Computed values

At the DFT-r2SCAN level, Y5Mg24 in I-43m shows an atomic volume of 24.6 Å3/atom.